Computed values

formula & system & functional & remark & adsorption-induced vacuum level shift ΔE_vac (relative to the surface without adsorbate) [eV] \\
\hline
amorphous SiO2 with 4.1 OH per nm² & intact adsorbed Hf(NEtMe)4, coverage 0.69 per nm² & r2SCAN on r2SCAN+rVV10 geometries & one small patch, and a learned potential made the glass; the surface is metastable, as it has a lower form; at best metastable, as a reacted form is lower & -0.65 \\